DFT results

| Formula | Symmetry | System | Functional | Minimum Si–Si distance at maximum stress among atoms that are neighbors in the unstrained crystal [Å] | Largest separation of initially neighboring silicon atoms at the highest stress reached [Å] |
|---|---|---|---|---|---|
| Si | Fd-3m | in tension along [100], other stresses relaxed | DFT-r2SCAN | 2.53 | 2.53 |